Simulation summary

Compound, Space group, Theory, Result
C12H12N2S2, P21/c, r²SCAN+rVV10, avg. Bader vol. (C) 10.2 Å3; avg. Bader vol. (H) 6.2 Å3; avg. Bader vol. (N) 15.3 Å3; avg. Bader vol. (S) 23.9 Å3
Ba7LaRh3, R3m, r²SCAN+rVV10, avg. Bader vol. (Ba) 44.9 Å3; avg. Bader vol. (La) 41.8 Å3; avg. Bader vol. (Rh) 39.3 Å3
CaMg2Pd9, P4/mmm, r²SCAN, avg. Bader vol. (Ca) 11.2 Å3; avg. Bader vol. (Mg) 5.4 Å3; avg. Bader vol. (Pd) 18.7 Å3
Ta2Be17, R-3m, r²SCAN, avg. Bader vol. (Ta) 16.3 Å3; avg. Bader vol. (Be) 4.0 Å3
LaRhIrSi2, I-4m2, r²SCAN, avg. Bader vol. (La) 20.1 Å3; avg. Bader vol. (Rh) 18.4 Å3; avg. Bader vol. (Ir) 22.1 Å3; avg. Bader vol. (Si) 13.8 Å3
MoRhIr4, Cmmm, r²SCAN, avg. Bader vol. (Mo) 11.6 Å3; avg. Bader vol. (Rh) 13.4 Å3; avg. Bader vol. (Ir) 15.2 Å3
RbCuPaS3, Cmcm, r²SCAN+rVV10, avg. Bader vol. (Rb) 26.9 Å3; avg. Bader vol. (Cu) 13.6 Å3; avg. Bader vol. (Pa) 19.8 Å3; avg. Bader vol. (S) 29.8 Å3
YPSe2S2, P-1, r²SCAN+rVV10, avg. Bader vol. (Y) 15.0 Å3; avg. Bader vol. (P) 12.5 Å3; avg. Bader vol. (Se) 33.6 Å3; avg. Bader vol. (S) 28.9 Å3
KMnOsO6, P312, r²SCAN, avg. Bader vol. (K) 20.7 Å3; avg. Bader vol. (Mn) 6.6 Å3; avg. Bader vol. (Os) 9.7 Å3; avg. Bader vol. (O) 15.1 Å3
HgCdSe2, P-4m2, r²SCAN+rVV10, avg. Bader vol. (Hg) 27.2 Å3; avg. Bader vol. (Cd) 22.3 Å3; avg. Bader vol. (Se) 32.6 Å3
K2PdBr4Cl2, C2/m, r²SCAN+rVV10, avg. Bader vol. (K) 21.3 Å3; avg. Bader vol. (Pd) 13.5 Å3; avg. Bader vol. (Br) 33.9 Å3; avg. Bader vol. (Cl) 28.9 Å3
Sr3In9Al2, Immm, r²SCAN, avg. Bader vol. (Sr) 21.0 Å3; avg. Bader vol. (In) 30.1 Å3; avg. Bader vol. (Al) 22.5 Å3
Fr2NiBr5, I4mm, r²SCAN+U+rVV10, avg. Bader vol. (Fr) 41.5 Å3; avg. Bader vol. (Ni) 12.1 Å3; avg. Bader vol. (Br) 37.0 Å3
LaScNi4Ga2, P-6m2, r²SCAN, avg. Bader vol. (La) 22.5 Å3; avg. Bader vol. (Sc) 10.7 Å3; avg. Bader vol. (Ni) 15.8 Å3; avg. Bader vol. (Ga) 16.4 Å3
KAl2(PO4)2F·4H2O, Pba2, r²SCAN+rVV10, avg. Bader vol. (K) 19.4 Å3; avg. Bader vol. (Al) 3.1 Å3; avg. Bader vol. (H) 1.6 Å3; avg. Bader vol. (P) 2.7 Å3; avg. Bader vol. (O) 15.3 Å3; avg. Bader vol. (F) 12.9 Å3
K2PtTe2, Immm, r²SCAN+rVV10, avg. Bader vol. (K) 22.4 Å3; avg. Bader vol. (Pt) 29.0 Å3; avg. Bader vol. (Te) 42.5 Å3
InBr (indium(I) bromide), Cmcm, r²SCAN+rVV10, avg. Bader vol. (In) 27.2 Å3; avg. Bader vol. (Br) 35.0 Å3
ZrVRu2, Fm-3m, r²SCAN, avg. Bader vol. (Zr) 12.1 Å3; avg. Bader vol. (V) 10.6 Å3; avg. Bader vol. (Ru) 19.5 Å3
Na6O(PO4)I, F-43m, r²SCAN, avg. Bader vol. (Na) 9.3 Å3; avg. Bader vol. (P) 2.9 Å3; avg. Bader vol. (O) 19.6 Å3; avg. Bader vol. (I) 52.9 Å3
CuC8H16S4Br, I4, r²SCAN+rVV10, avg. Bader vol. (Cu) 13.8 Å3; avg. Bader vol. (C) 8.7 Å3; avg. Bader vol. (H) 5.9 Å3; avg. Bader vol. (S) 21.8 Å3; avg. Bader vol. (Br) 38.2 Å3
ZrIrPdGa, F-43m, r²SCAN, avg. Bader vol. (Zr) 12.2 Å3; avg. Bader vol. (Ir) 22.0 Å3; avg. Bader vol. (Pd) 17.5 Å3; avg. Bader vol. (Ga) 13.1 Å3
Na2SnF4, C2/c, r²SCAN, avg. Bader vol. (Na) 8.9 Å3; avg. Bader vol. (Sn) 24.3 Å3; avg. Bader vol. (F) 16.1 Å3
ZrRhPtZn, I-4m2, r²SCAN, avg. Bader vol. (Zr) 12.1 Å3; avg. Bader vol. (Rh) 18.0 Å3; avg. Bader vol. (Pt) 20.8 Å3; avg. Bader vol. (Zn) 12.2 Å3
Pb2Y2O7, Fd-3m, r²SCAN, avg. Bader vol. (Pb) 14.1 Å3; avg. Bader vol. (Y) 12.8 Å3; avg. Bader vol. (O) 14.0 Å3